Calculated properties

- LiPd₂ in Fd3̄m: PBEsol density of states within about 0.4 eV of the Fermi level 0.432 states/eV per atom
- Ti7WCu8 in Amm2, neutral Ti vacancy (site 5 of 5), 32-atom cell: OFR2 density of states within about 0.4 eV of the Fermi level 0.629 states/eV per atom
- Zr₄NbC₅ in R3̄m, point defect Vac_Zr (q = 0) (site 1 of 2), supercell of 30 atoms: r2SCAN density of states within about 0.4 eV of the Fermi level 0.233 states/eV per atom
- Ti₃Rh₆SnGe₂ in Immm: PBEsol density of states within about 0.4 eV of the Fermi level 0.535 states/eV per atom, shear modulus (Hill average) 74.70 GPa, Young's modulus (Hill average) 201.1 GPa, highest zone-centre vibration of the computed cell 273.7 cm⁻¹, energy of mixing from TiRh2Sn and TiRh2Ge in the I4/mmm structure 3.881 meV/atom, Poisson's ratio (Hill average) 0.346
- Fe₇Co₅Pd₂ in P4/mmm: PBEsol density of states within about 0.4 eV of the Fermi level 0.833 states/eV per atom, spin polarisation near the Fermi level -60.59 %, shear modulus (Hill average) 89.07 GPa, Young's modulus (Hill average) 233.8 GPa, elastic constant C11 299.1 GPa, elastic constant C12 133.4 GPa
- PtTeSe₄, point defect Li_Pt in a sheet, 12.5% Li doping: PBEsol density of states within about 0.4 eV of the Fermi level 0.342 states/eV per atom
- ordered Ta₀.₂₅Nb₀.₇₅Co₂ in P3m1, point defect Vac_Nb (q = 0) (next to 12 Co and 4 Nb), supercell of 36 atoms: r2SCAN density of states within about 0.4 eV of the Fermi level 1.121 states/eV per atom, spin polarisation near the Fermi level -20.08 %, net spin moment of the cell 42.01 μB, largest spin moment on one atom 1.794 μB
- Fe2P-type Pt₂Ge: vdW-DF2 density of states within about 0.4 eV of the Fermi level 0.313 states/eV per atom
- Y₂Ru₃CoSi₄ in P4̄m2, point defect Vac_Ru (q = 0) (site 2 of 3), supercell of 30 atoms: BEEF-vdW density of states within about 0.4 eV of the Fermi level 0.502 states/eV per atom
- BaSrFeO4 in Cmcm: r2SCAN density of states within about 0.4 eV of the Fermi level 0.113 states/eV per atom, largest spin moment on one atom 3.230 μB
- HfTaSSe₃ in P3m1: r2SCAN density of states within about 0.4 eV of the Fermi level 0.345 states/eV per atom
- Ni₂CuAgSn₂ in Amm2: PBEsol density of states within about 0.4 eV of the Fermi level 0.510 states/eV per atom
- Ti₃C₂Si in P6₃/mmc: r2SCAN-L density of states within about 0.4 eV of the Fermi level 0.321 states/eV per atom
- Mg2Y3Ag in P4/mmm, neutral Mg-on-Y antisite (14-fold site), 24-atom cell: HSE12s density of states within about 0.4 eV of the Fermi level 0.709 states/eV per atom
- Hf6PdIn2 in P-62m, Sn substituting for In, 1 in 6: PBEsol density of states within about 0.4 eV of the Fermi level 0.921 states/eV per atom
- Ta3Nb4Fe in P4/mmm, neutral Fe vacancy, 32-atom cell: r2SCAN density of states within about 0.4 eV of the Fermi level 1.145 states/eV per atom, spin polarisation near the Fermi level -2.03 %, largest spin moment on one atom 2.363 μB